Computed values

Calculations on BaSrHfTiO6 (space group Pmmm, orthorhombic) with DFT (PBEsol) yield a density of 6.919 g/cc, a mean NN distance of 2.156 Å, a lattice parameter along the a axis of 4.052 Å, a lattice parameter b of 5.692 Å, a c-axis length of 5.695 Å and an average distance d_avg from Ti to the 6 nearest atoms of 1.982 Å.
With rSCAN, we obtain for CsCl-type CsI (space group Pm-3m) a calculated band gap of 4.3 eV. Measurements on it find a band gap of 6.4 eV (host lattice of activated phosphor).
With DFT (PBEsol), we obtain for a (110) slab of Rb2ClI (space group P4/mmm, tetragonal) (14.6 Å film) an E_surf of 0.1 J/m².
With DFT (PBE), we obtain for a neutral V_Bi center in cubic Li3Bi (space group Fm-3m, cubic) (32-atom cell) (remark: doubtful: the moment doesn't fit the electron count, so bands are partly filled on this k-mesh) a cell spin magnetic moment of 0.555 μ_B and a largest local magnetic moment (spin contribution) of 0.007 μ_B.
With DFT (r2SCAN), we obtain for Li3TlTe3 (space group Pm-3m, cubic) (remark: doubtful) a DOS within ~0.4 eV of EF of 0.328 states/eV per atom.
Calculations on a neutral V_Te center in rhombohedral GeTe (32-atom cell) with DFT-LDA yield a calculated width of the largest electronic gap close to EF of 0.243 eV and a calculated highest occupied to lowest unoccupied eigenvalue gap of 0.243 eV. Experimentally, undoped GeTe (R3m) has an optical gap of 0.8 eV (crystalline, approximate absorption edge, probably Burstein-shifted above the true gap).
With DFT (PBE), we obtain for FePd (space group R-3m) a volume per atom of 14 Å³ per atom.
Calculations on a (100) slab of NiZrP2 (space group P4/nmm, tetragonal) (7.2 Å film) with DFT-LDA yield an electron work function of 4.8 eV.